Cmcm ZrSi2(021) on P-3m1 Mg3Sb2(10-11)
functional: r2SCAN+rVV10
remark: this method failed a lab check: work of separation
work of separation: 0.83 J/m²